Simulation summary

According to ωB97M-V//r²SCAN+rVV10, NH2 adsorbed on α-cristobalite SiO2(101) with 2.4 –OSi(CH3)3 and 2.4 –OH per nm² (coverage 0.61 per nm², intact) (remark: not checked against measurements; one of several forms of this termination; at best metastable, as a reacted form is lower in r2SCAN+rVV10) has an adsorption energy (negative if bound) of -0.59 eV.

At the r²SCAN+rVV10 level, CF2 on the Si(100)-(2×1):H surface, one H on every dimer atom (coverage 0.85 per nm², intact) (remark: not checked against measurements; at best metastable, as a reacted form is lower in r2SCAN+rVV10) shows an adsorption energy (negative if bound) of -0.20 eV.